## bare (110) surface of InP, etch step *PH + HCl(g) → Cl (on 1 In) + *PH-H (HCl splitting its H-Cl bond; once the site has reacted with 1 HCl), 1.47 nm² supercell
r2SCAN+rVV10 results
remark: charges from the smooth valence density
Bader charge of the reacting In atom at the transition state: 1.01 e
Bader charge of the reacting P atom at the transition state: -0.15 e
Bader charge of the reacting Cl atom at the transition state: -0.49 e
Bader charge of the reacting H atom at the transition state: 0.19 e